Computed values

[GGA-PBEsol] SrNiAuAg (R3m): softest optical mode frequency at q = 0 (negative if unstable) = 65.80 cm-1
[GGA-PBEsol] Cu2GeSSe2 (Cmc21), -1.2% biaxial strain in the (010) plane: softest optical mode frequency at q = 0 (negative if unstable) = 47.59 cm-1
[r²SCAN] Y2S3 (C2/m): softest optical mode frequency at q = 0 (negative if unstable) = 86.10 cm-1
[GGA-PBEsol] MoCu4 (R-3m), with the lattice vectors of MoPd4: softest optical mode frequency at q = 0 (negative if unstable) = 50.49 cm-1
[WC] half-Heusler TiIrSb (F-43m): softest optical mode frequency at q = 0 (negative if unstable) = 193.4 cm-1
[r²SCAN] Ga2S2Te (Cc), -3% axial strain in the [100] direction: softest optical mode frequency at q = 0 (negative if unstable) = 55.21 cm-1
[EAM (force field)] MoNiAl2 (Fm-3m), +3% biaxial strain in the (001) plane, other dimensions held: softest optical mode frequency at q = 0 (negative if unstable) = 151.4 cm-1
[r²SCAN] CdPb2Se3 (P-3m1), on the lattice of MgPb2Se3: softest optical mode frequency at q = 0 (negative if unstable) = 49.28 cm-1
[PET-OMAD-S (machine-learned potential)] V2Ru3Zn (P4/mmm), -1.6% uniaxial strain along [001]: softest optical mode frequency at q = 0 (negative if unstable) = 115.1 cm-1
[PET-OMat-S (machine-learned potential)] Hf3SnO8 (P-43m): softest optical mode frequency at q = 0 (negative if unstable) = 94.97 cm-1
[PET-OMAD-S (machine-learned potential)] Be2Hg4Se5Te (P3m1): softest optical mode frequency at q = 0 (negative if unstable) = 15.65 cm-1
[MACE-MPA-0 (machine-learned potential)] MgMnP (P4/nmm): softest optical mode frequency at q = 0 (negative if unstable) = 164.3 cm-1
[GGA-PBEsol] Ca2NiPtGa (Imm2), at 4.5 GPa: softest optical mode frequency at q = 0 (negative if unstable) = 103.0 cm-1
[GGA-PBEsol] YIn2GaO6 (P-6m2): softest optical mode frequency at q = 0 (negative if unstable) = -54.81 cm-1, mean clamped-ion dielectric constant = 4.741, isotropically averaged refractive index n(λ → ∞) = 2.177
[r²SCAN] ZrCoNiSi2 (I-4m2): softest optical mode frequency at q = 0 (negative if unstable) = 163.0 cm-1
[PET-OMat-S+D3(BJ) (machine-learned potential)] wurtzite MgSe, +0.75% axial strain in the [1-100] direction: softest optical mode frequency at q = 0 (negative if unstable) = 51.72 cm-1